DFT results

underdense amorphous InGaZnO4 of density 5.53 g/cm³, Zn atom (bonded to 4 O; 3.34 Å from the defect) at an O vacancy holding one H (charge +1; as H on metal; the missing O was bonded to 1 Ga and 2 Zn; nearest metals Ga at 1.7 Å, Zn at 1.8 Å, Zn at 2.4 Å, Zn at 3.3 Å and Zn at 3.4 Å); DFT-r2SCAN (remark: such values missed their lab check; a learned potential made the glass); ⁶⁷Zn NMR quadrupolar coupling parameter C_Q: -29.0 MHz; quadrupolar asymmetry: 0.88